DFT results

Within r²SCAN, from the optical spectrum, KBa2Bi3O9 [P-3m1, No. 164] is found to have a plasma frequency of the Drude term of 3.74 eV.

Sc2PCl2 [R-3m, No. 166] was studied in r²SCAN+rVV10, from the optical spectrum, where its plasma frequency of the Drude term equals 3.43 eV.

Within r²SCAN+rVV10, from the optical spectrum, KAc5Te6S6 [Pmm2] is found to have a plasma frequency of the Drude term of 5.19 eV.

LiSr2Mg7P2 [P4/nmm, No. 129] was studied in r²SCAN, from the optical spectrum, where its plasma frequency of the Drude term equals 4.00 eV.

TiRh [P4/mmm] was studied in r²SCAN, from the optical spectrum, where its plasma frequency of the Drude term equals 5.44 eV.

Within r²SCAN, from the optical spectrum, Cu3Al [I4/mmm, No. 139] (wavelength: 2480, thickness: 10) is found to have a plasma frequency of the Drude term of 8.73 eV.

Within r²SCAN+rVV10, from the optical spectrum, RbAuC4 [Pmma, No. 51] is found to have a plasma frequency of the Drude term of 2.68 eV.

LiMg2Ga3 [P-3m1, No. 164] was studied in r²SCAN, from the optical spectrum, where its plasma frequency of the Drude term equals 7.80 eV.

Li2Ti2CO2 [R-3m, No. 166] was studied in r²SCAN+rVV10, from the optical spectrum, where its plasma frequency of the Drude term equals 4.12 eV.

Within r²SCAN, from the optical spectrum, ZrNbSb [I4/mmm, No. 139] is found to have a plasma frequency of the Drude term of 3.43 eV.

Within r²SCAN+rVV10, from the optical spectrum, Ti2O3F [Amm2, No. 38] is found to have a plasma frequency of the Drude term of 1.96 eV.

ZrCuSiP [P4/nmm, No. 129] was studied in r²SCAN+rVV10, from the optical spectrum, where its plasma frequency of the Drude term equals 3.26 eV.